Simulation summary

[DFT (r2SCAN)] HfZr14Ta in Amm2: calculated band gap = 0.00 eV
[r²SCAN + SOC] K2MgHfS4 in P2/m: r²SCAN energy gap with spin-orbit interaction = 1.74 eV